DFT results

lithium peroxide (space group P4_2/mnm) (biaxially strained by -1% in the (001) plane) was studied in hybrid DFT (HSE06), where its a equals 4.724 angstrom, its c equals 3.437 angstrom, its ρ equals 1.986 g/cc, its average nearest-neighbor distance equals 1.699 angstrom, its smallest first-neighbour distance of oxygen equals 1.490 angstrom and its longest O bond length in the first coordination shell equals 1.490 angstrom. Experimentally, unstrained LiO (P63/mmc) has a density of 2.3 g/cm³.